CoAc2CaO6 [No. 14]; DFT-HSE06; calculated energy gap: 3.14 eV
TcAgH2Cl8 [No. 2]; r²SCAN+rVV10; calculated energy gap: 0.16 eV
Fe3O2F4 [Cmmm]; DFT-HSE06; calculated energy gap: 1.42 eV
TiRaO3 [No. 221]; DFT-HSE06; calculated energy gap: 3.03 eV
Cd5(BO3)3F [Cm]; GW (G₀W₀@r²SCAN); calculated energy gap: 4.00 eV
AuAgKBr6 [No. 1]; DFT-HSE06; calculated energy gap: 1.03 eV
Pd4Ca4As3 [No. 15]; DFT-HSE06; calculated energy gap: 0.00 eV
Sr2Te2S5 [No. 2]; DFT-HSE06; calculated energy gap: 1.10 eV
TiRu7O16 [Immm]; DFT-HSE06; calculated energy gap: 0.76 eV
ZnRuCo2C [No. 123]; DFT-HSE06; calculated energy gap: 0.00 eV
Ti9Ga2Al [P4/mmm]; DFT-r2SCAN; calculated energy gap: 0.00 eV
V3Tl2Br8 [No. 12]; DFT-HSE06; calculated energy gap: 3.39 eV
NiNbGe [No. 139]; DFT-r2SCAN; calculated energy gap: 0.00 eV
Zr(HPO3)2 (zirconium phosphite) [No. 147]; DFT-HSE06; calculated energy gap: 6.22 eV
C14H13NO6 [No. 2]; DFT-HSE06; calculated energy gap: 2.45 eV
Ni2UBaAs2 [No. 164]; DFT-HSE06; calculated energy gap: 0.00 eV
Mn2Fe3V(PO4)6 [R3]; DFT-HSE06; calculated energy gap: 1.78 eV
TlAc(SeO3)2 [R-3]; DFT-HSE06; calculated energy gap: 4.87 eV
NpCa2K2O6 [No. 12]; DFT-HSE06; calculated energy gap: 4.33 eV
Al4Ir2Rh [No. 166]; DFT-r2SCAN; calculated energy gap: 0.00 eV
C16H15F3N2S [P-1]; r²SCAN+rVV10; calculated energy gap: 3.47 eV
Y4N2Te2S [C2/m]; DFT-HSE06; calculated energy gap: 1.58 eV
NaCuP2O7 [Cc]; DFT-HSE06; calculated energy gap: 2.19 eV
CuNiF2 [R-3m]; DFT-HSE06; calculated energy gap: 0.00 eV